Computed values

MACE-MPA-0 (machine-learned potential) gives B2TaNbO8 (space group I-4m2) a formation enthalpy of -2.75 eV/atom.
DFT (PBEsol) gives rhombohedral YInAl2O6 (space group R32, rhombohedral) (remark: doubtful: it includes the strain energy of another functional's geometry) a formation enthalpy of -2.87 eV/atom.
PBE+D3(BJ) gives a sheet of WMoS4 (space group Cm) (1 layer) a formation enthalpy of -0.88 eV/atom.
SevenNet-0 (machine-learned potential) gives a sheet of VCl3 (space group R-3) (1 layer) (remark: doubtful: it includes the strain energy of another functional's geometry) a formation enthalpy of -1.33 eV/atom.